Simulation summary

PBE+D3(BJ) gives NiTa2P3F3 (Cm) a heat of formation of -1.1 eV atom⁻¹.

MACE-MPA-0 (machine-learned potential) gives NbTiCSi (P4/mmm) a heat of formation of -0.2 eV atom⁻¹.

MS2 gives K3NaSe2O6 (P-3) a heat of formation of -1.6 eV atom⁻¹.

WC gives ordered Si0.3125Ge0.6875 (P3m1) (remark: doubtful: it includes the strain energy of another functional's geometry) a heat of formation of 0.0 eV atom⁻¹.

PET-OMAD-S (machine-learned potential) gives caesium silver antimony iodide (P4/mmm) a heat of formation of -0.9 eV atom⁻¹.

SevenNet-l3i5 (machine-learned potential) predicts that Cd4SSeTe2 (P3m1) (P3m1 order with 30% unlike pairs) has a heat of formation of -0.5 eV atom⁻¹.

SevenNet-l3i5 (machine-learned potential) gives BaSnF4 (R-3m) a heat of formation of -3.1 eV atom⁻¹.

LDA predicts that VSnS3Se (P3m1) has a heat of formation of -0.7 eV atom⁻¹.

GGA-PBE gives ErCoSi3 (Cmmm) a heat of formation of -0.7 eV atom⁻¹.

PET-OMat-S (machine-learned potential) gives AgNiSn (I4/mmm) a heat of formation of 0.0 eV atom⁻¹.

r2SCAN+rVV10 predicts that Sb4Se3Te3 (P-1) (remark: doubtful: it includes the strain energy of another functional's geometry) has a heat of formation of -0.2 eV atom⁻¹.

LDA gives Au2PbSnO4 (P-3m1) a heat of formation of -0.8 eV atom⁻¹.

PBE+D3(BJ) gives HfPtVTe6 (P3m1) a heat of formation of -0.5 eV atom⁻¹.

In the lab, Nb2O5 (phase not stated) shows a formation enthalpy of -1939 kJ/mol (298 K). PBE+D2 predicts that niobia (C2/m) (remark: doubtful: it relaxed to a cell whose proportions differ from the given one's by over 8%) has a heat of formation of -2.5 eV atom⁻¹.

GGA-PBE gives ordered Si0.5Ge2.5P4 (Pm) a heat of formation of 0.2 eV atom⁻¹.

vdW-DF2 predicts that KVSe2 (R3m) (remark: doubtful: it includes the strain energy of another functional's geometry) has a heat of formation of -1.0 eV atom⁻¹.

TPSS predicts that AlB5P6 (Amm2) (remark: doubtful: it includes the strain energy of another functional's geometry) has a heat of formation of 0.1 eV atom⁻¹.

GGA-PBE predicts that TiCoNiGa (P4mm) has a heat of formation of -0.4 eV atom⁻¹.

PET-MAD-S 1.6 (machine-learned potential) gives LuYOsAu (F-43m) a heat of formation of -0.6 eV atom⁻¹.

r²SCAN gives Zn3Te2S (Cmc2_1) a heat of formation of -0.7 eV atom⁻¹.

GGA-PBE predicts that Si3CO8 (Cmmm) (remark: doubtful: it includes the strain energy of another functional's geometry) has a heat of formation of -1.7 eV atom⁻¹.

PET-OMat-S (machine-learned potential) predicts that Nb2MnCo3 (P6_3/mmc) has a heat of formation of -0.2 eV atom⁻¹.

r²SCAN predicts that tin monocarbide (P-6m2) has a heat of formation of 1.6 eV atom⁻¹.

r²SCAN gives Mg2PbSi (P6_3/mmc) a heat of formation of 0.4 eV atom⁻¹.

PET-OMat-S (machine-learned potential) gives ZrNi6Ge3Si3 (P-6m2) a heat of formation of -0.4 eV atom⁻¹.

GGA-PBE predicts that Pd2CoNiSn2Si2 (Pm) has a heat of formation of -0.3 eV atom⁻¹.

PET-MAD-S 1.6 (machine-learned potential) predicts that YHfCu2Si4 (P4mm) has a heat of formation of -0.5 eV atom⁻¹.

SevenNet-l3i5 (machine-learned potential) gives Ba2SrHf3O9 (P4/mmm) a heat of formation of -3.4 eV atom⁻¹.

GGA-PBE predicts that HfMoTiN3 (Imm2) has a heat of formation of -1.2 eV atom⁻¹.

MACE-MPA-0 (machine-learned potential) gives TiSi3O8 (I-42d) (I-4 order) a heat of formation of -3.0 eV atom⁻¹.

PET-OMat-S (machine-learned potential) gives samarium(II) telluride (P6_3/mmc) (started as wurtzite) a heat of formation of -1.2 eV atom⁻¹.

GGA-PBE gives SnZn2PSb (P4mm) a heat of formation of 0.1 eV atom⁻¹.